DFT results

MFM capacitor at V = 0 (film: Pca21 HfO$_2$ (001), both electrodes: Ru (0001)), 8 cation layers thick, hcp Ru strained to match the film, abrupt interfaces, single domain, polarization relative to cubic fluorite; LDA on r²SCAN+rVV10 geometries (remark: not checked against measurements; the electrode is strained by up to 6.4%); through-thickness electric field in the film (positive along P, negative against it): 2.6 MV/cm